With r2SCAN+rVV10, we obtain for intermetallic La2Sn3Bi3 (Pmmm, No. 47) a ρλ along the worst axis of 12.1 ×10⁻¹⁶ Ω m².
Calculations on AuCuMg2Sc2Zn2 (P-4m2, No. 115) with r2SCAN yield a ρλ along the worst axis of 12.7 ×10⁻¹⁶ Ω m².
With r2SCAN, we obtain for Ba2Mg6Si3 (barium magnesium silicide) (P-62m, No. 189) a ρλ along the worst axis of 73.4 ×10⁻¹⁶ Ω m².
Calculations on RaNb5O8 (radium niobium oxide) (P4/m, No. 83) with r2SCAN yield a ρλ along the worst axis of 47.1 ×10⁻¹⁶ Ω m².